formula  symmetry  case  functional  computed VBM–CBM gap [eV]
Nb₃TaTi₂  #156  lattice parameters set to Ti₂TaW₃ values  hybrid DFT (HSE06)  0.0
stannite-type ZnCu₂GeTe₄  -  -3% [110] uniaxial strain  HISS  0.6